DFT results

ZnGa2Bi2 [P4/mbm] was studied in DFT-r2SCAN, where its DOS(EF) (with SOC) equals 0.45 per eV per atom.